DFT results

When the reaction SnI4* → Sn vacancy + SnI4(g) at a top Sn atom (originally bonded to 6 F) on SnF4(001) (1.65 nm² cell) is calculated with RPBE//r2SCAN+rVV10 (remark: not checked against measurements; a state may be metastable), the desorption energy of the etching product is -0.42 eV.